Task: estimate the DFT-HSE06 result for an O vacancy holding one H in amorphous In-Ga-Zn oxide (In:Ga:Zn = 2:1:1) (mean over sites) (remark: a learned potential made the glass; not checked against measurements; the RPA puts such levels lower in energy; some of its traps are shallow in r2SCAN, and may ionise in a larger cell).
Answer: transition level (+/−) below E_c -0.86 eV and position of the +1/-1 charge-state transition below the conduction band bottom, once each charge state has taken any downhill hop -0.97 eV

Q: What does DFT-r2SCAN give for interstitial O in amorphous InGaZnO4 of low density (4.75 g/cm³) (at a site where it rests at charge 0 as a peroxide ion, with O bonded to Zn at 1.96 Å, Ga at 2.13 Å, and O bonded to Zn at 2.02 Å, In at 2.16 Å) (remark: a learned potential made the glass; not checked against measurements, and a related check on crystals missed; the RPA puts such levels lower in energy; one site in one model)?
A: The transition level (0/2−) below E_c is 0.81 eV.

Q: What does DFT-r2SCAN give for the N-for-O substitution in amorphous In-Ga oxide with 1 In to every 1 Ga (site: O, original bonds: O–Ga 1.84 Å, O–Ga 1.85 Å, O–In 2.18 Å) (remark: a learned potential made the glass; not checked against measurements, and a related check on crystals missed; the RPA puts such levels lower in energy; one site in one model)?
A: The transition level (+/−) below E_c is 1.12 eV.

Task: estimate the HSE06 (relaxed in HSE06) result for interstitial O in a non-crystalline In-Ga-Zn mixed oxide (In:Ga:Zn = 1:4:1 by moles of metal) (at a site where it rests at charge 0 as a peroxide ion, with O bonded to Ga at 1.84 Å, Zn at 2.04 Å, and O bonded to In at 2.22 Å, Ga at 2.28 Å) (remark: a learned potential made the glass; not checked against measurements, and a related check on crystals missed; one site in one model; includes a lasting rearrangement of the glass; a lower form of another sort isn't counted).
Answer: acceptor level (0/−) below E_c 1.08 eV, double acceptor level (−/2−) below E_c 2.10 eV, acceptor level (0/−) above E_v 1.73 eV and double acceptor level (−/2−) above E_v 0.71 eV

Task: estimate the HISS result for interstitial H in a non-crystalline In-Ga-Zn mixed oxide (In:Ga:Zn = 1:3:2 by moles of metal) (averaged over samples) (remark: a learned potential made the glass; not checked against measurements; some of its traps are shallow in r2SCAN, and may ionise in a larger cell).
Answer: depth of the thermodynamic transition level ε(+1/-1) below the CBM, using the most stable site for each charge -0.02 eV

Task: estimate the DFT-r2SCAN result for N on O's site in amorphous In-Zn oxide (In:Zn = 1:5) (at an O site originally bonded to Zn at 1.96 Å, Zn at 1.99 Å, Zn at 2.01 Å, Zn at 2.09 Å) (remark: a learned potential made the glass; not checked against measurements, and a related check on crystals missed; the RPA puts such levels lower in energy; one site in one model).
Answer: transition level (+/−) below E_c 0.32 eV

Q: What does DFT-HSE06 give for an interstitial O2 molecule in amorphous In-Ga-Zn oxide (In:Ga:Zn = 1:1:4) (adjacent to a void, where the charge 0 state is a triplet O2 molecule with one O bound to Zn (2.30 Å) and one bound to no metal) (remark: a learned potential made the glass; not checked against measurements, and a related check on crystals missed; one site in one model; includes a lasting rearrangement of the glass)?
A: The transition level (0/2−) below E_c is 0.58 eV, the acceptor level (0/−) below E_c is 0.73 eV and the double acceptor level (−/2−) below E_c is 0.43 eV.

Q: What does DFT-HSE06 give for a single Cl-for-O substitution in an amorphous oxide with cation composition In:Ga:Zn = 1:3:6 (O site originally coordinated by four Zn atoms at 1.93, 1.98, 2.00 and 2.11 Å) (remark: a learned potential made the glass; not checked against measurements; one site in one model)?
A: The transition level (+/−) below E_c is -0.96 eV.

Q: What does HSE06 (relaxed in HSE06) give for a-Ga2O3 with interstitial O (where at net charge 0 the defect is a peroxide dumbbell, its two O ends bound to Ga at 1.95/2.01 Å and 2.02/2.13 Å respectively) (remark: a learned potential made the glass; not checked against measurements, and a related check on crystals missed; the RPA puts such levels lower in energy; one site in one model)?
A: The transition level (0/2−) below E_c is 1.50 eV.

Task: estimate the DFT-HSE06 result for N on O's site in amorphous In-Ga-Zn oxide (In:Ga:Zn = 1:1:2) (at an O site originally bonded to Ga at 1.88 Å, Zn at 2.02 Å, Zn at 2.07 Å, Zn at 2.08 Å) (remark: a learned potential made the glass; not checked against measurements, and a related check on crystals missed; a single hole may be bound too weakly; one site in one model; may include the glass's own relaxation).
Answer: donor level (+/0) below E_c 1.58 eV and donor level (+/0) above E_v 1.00 eV

Q: What does HISS give for O vacancy in amorphous In–Ga–Zn–O with a cation ratio In:Ga:Zn of 4:1:1 (averaged over samples) (remark: a learned potential made the glass; not checked against measurements; some of its traps are shallow in r2SCAN, and may ionise in a larger cell)?
A: The depth of the thermodynamic transition level ε(+2/0) below the CBM, using the most stable site for each charge is -0.25 eV.

Q: What does HISS give for hydrogen interstitial defect in a-Ga-Zn-O, Ga/Zn = 1/5 (150-atom supercell, sample 2) (remark: a learned potential made the glass; not checked against measurements)?
A: The (+1/-1) CTL below the CBM (minimum-energy site for each charge, hydridic H only at -1) is -0.02 eV and the depth of the thermodynamic transition level ε(+1/-1) below the CBM, using the most stable site for each charge is -0.02 eV.

Q: What does HSE06 (relaxed in HSE06) give for N on O's site in amorphous In-Ga oxide (In:Ga = 1:2) (at an O site originally bonded to Ga at 1.78 Å, In at 2.05 Å, In at 2.12 Å) (remark: a learned potential made the glass; not checked against measurements, and a related check on crystals missed; one site in one model)?
A: The acceptor level (0/−) below E_c is 0.44 eV and the acceptor level (0/−) above E_v is 2.41 eV.

Task: estimate the DFT-r2SCAN result for interstitial H in amorphous Ga-Zn oxide (Ga:Zn = 2:1) (mean over samples) (remark: a learned potential made the glass; not checked against measurements; the RPA puts such levels lower in energy).
Answer: (+1/-1) CTL below the CBM (minimum-energy site for each charge, hydridic H only at -1) -0.41 eV and depth of the thermodynamic transition level ε(+1/-1) below the CBM, using the most stable site for each charge -0.30 eV

Task: estimate the DFT-r2SCAN result for a single N-for-O substitution in an amorphous oxide with cation composition In:Ga:Zn = 2:1:3 (O site originally coordinated by three In (2.05, 2.28, 2.29 Å) and one Zn (2.16 Å)) (remark: a learned potential made the glass; not checked against measurements, and a related check on crystals missed; the RPA puts such levels lower in energy; one site in one model).
Answer: transition level (+/−) below E_c 0.31 eV

Q: What does HISS give for a doubly H-occupied O vacancy in amorphous indium gallium oxide (In/Ga = 2/1) (averaged across sites) (remark: a learned potential made the glass; not checked against measurements)?
A: The transition level (2+/0) below E_c is -0.51 eV and the position of the +2/0 charge-state transition below the conduction band bottom, once each charge state has taken any downhill hop is -0.48 eV.

Task: estimate the DD-PBE0 result for a +2 charged peroxide defect (self-trapped holes) in amorphous indium gallium zinc oxide (In:Ga:Zn = 3:1:2) (on atoms within a few Å of an O site at the top of the valence band, originally bonded to Zn at 1.95 Å, Zn at 2.00 Å, In at 2.08 Å, Zn at 2.39 Å) (remark: a learned potential made the glass; not checked against measurements, and a related check on crystals missed; one site in one model).
Answer: transition level (2+/0) below E_c 1.32 eV and transition level (2+/0) above E_v 1.54 eV

Q: What does HISS give for O vacancy in amorphous In–Ga–Zn–O with a cation ratio In:Ga:Zn of 3:2:1 (174-atom supercell, sample 7) (remark: a learned potential made the glass; not checked against measurements)?
A: The depth of the thermodynamic transition level ε(+2/0) below the CBM, using the most stable site for each charge is 0.10 eV.

Task: estimate the HISS result for F on O's site in amorphous In-Ga oxide (In:Ga = 3:1) (at an O site originally bonded to Ga at 1.82 Å, In at 2.23 Å, In at 2.24 Å) (remark: a learned potential made the glass; not checked against measurements; one site in one model).
Answer: transition level (+/−) below E_c -1.18 eV

Task: estimate the HSE06 (relaxed in HSE06) result for a single Cl-for-O substitution in an amorphous oxide with cation composition In:Ga:Zn = 2:3:1 (averaged across sites) (remark: a learned potential made the glass; not checked against measurements; some of its traps are shallow in r2SCAN, and may ionise in a larger cell).
Answer: transition level (+/−) below E_c -0.46 eV

Task: estimate the HSE06 (relaxed in HSE06) result for nitrogen substituting for oxygen in amorphous In2O3 (averaged across sites) (remark: a learned potential made the glass; not checked against measurements, and a related check on crystals missed).
Answer: donor level (+/0) below E_c 0.19 eV, acceptor level (0/−) below E_c 0.39 eV, transition level (+/−) above E_v 1.76 eV, donor level (+/0) above E_v 1.91 eV and acceptor level (0/−) above E_v 1.70 eV

Q: What does DFT-r2SCAN give for self-trapped holes (a peroxide at charge +2) in amorphous In-Ga-Zn oxide (In:Ga:Zn = 4:2:3) (on atoms within a few Å of an O site at the top of the valence band, originally bonded to Zn at 1.93 Å, Zn at 2.02 Å, In at 2.06 Å) (remark: a learned potential made the glass; not checked against measurements, and a related check on crystals missed; one site in one model; the holes would rather be in the valence band)?
A: The transition level (2+/0) below E_c is 1.24 eV and the transition level (2+/0) above E_v is -0.07 eV.

Q: What does DFT-HSE06 give for a single N-for-O substitution in an amorphous oxide with cation composition In:Ga:Zn = 1:2:1 (O site coordinated by one Ga (1.88 Å), two Zn (2.03, 2.12 Å) and one In (2.32 Å) in the pristine host) (remark: a learned potential made the glass; not checked against measurements, and a related check on crystals missed; the RPA puts such levels lower in energy; one site in one model)?
A: The transition level (+/−) below E_c is 1.41 eV.

Task: estimate the HISS result for N on O's site in amorphous In-Ga-Zn oxide (In:Ga:Zn = 2:2:1) (at an O site originally bonded to In at 2.04 Å, In at 2.06 Å, In at 2.07 Å) (remark: a learned potential made the glass; not checked against measurements, and a related check on crystals missed; a single hole may be bound too weakly; one site in one model).
Answer: donor level (+/0) below E_c 1.50 eV, acceptor level (0/−) below E_c 1.39 eV, donor level (+/0) above E_v 1.84 eV and acceptor level (0/−) above E_v 1.95 eV